Simulation summary

| crystal | space group | case | method | remark | result |
|---|---|---|---|---|---|
| monoclinic ordered CdAs0.5P1.5 | No. 5 | - | DFT (PBEsol) | doubtful | static dielectric constant κ 16.6 |
| monoclinic C3Cd2N6Zn | No. 12 | +1% (010) biaxial strain | r2SCAN+D3(BJ)-ATM | - | mean atomic volume 12.3 A^3/atom |